transition-state theory on r2SCAN+rVV10 (no better than guessing on published processes) gives the initial uptake of tricarbonyl(cycloheptatriene)molybdenum after the inhibitor 3-hexyne (100 Pa; a layer with a one-molecule gap in each cell wherever it stays) on clean molybdenum (110) versus OH-terminated amorphous SiO2 (4.1 OH/nm²) (at 10 Pa precursor) (remark: this method missed its lab check on sticking probabilities; first steps on ideal surfaces, not a film's selectivity; one patch of a glass that a learned potential made; the limits are for a further step that takes 1 s or no time; the slab has a lower form; this approach missed its lab check on selectivity; uptake on Mo(110) is rough; uptake on SiO2 may be too low) a lower limit of log10 of the uptake rate on Mo(110) over that on SiO2 (250 °C) of 5.8, a lower limit of log10 of the uptake rate on Mo(110) over that on SiO2 (350 °C) of 5.7, a upper limit of log10 of the uptake rate on Mo(110) over that on SiO2 (250 °C) of 8.5 and a upper limit of log10 of the uptake rate on Mo(110) over that on SiO2 (350 °C) of 10.0.